Computed values

With PBEsol, we obtain for palladium metaarsenate in P-31m, no. 162 a density of states within about 0.2 eV of the Fermi level of 0.430 states/eV per atom, an elastic constant C11 of 325.4 GPa, an elastic constant C12 of 175.9 GPa, an elastic constant C13 of 98.99 GPa, an elastic constant C33 of 196.2 GPa and an elastic constant C44 of 5.37 GPa.
Calculations on BrCaCsI2 in Pmmm, no. 47 (+2% biaxial strain in the (001) plane) with PBEsol yield a longest distance from Br to its first shell of neighbours of 2.829 Å and a strain normal to the (001) plane of -1.182 %.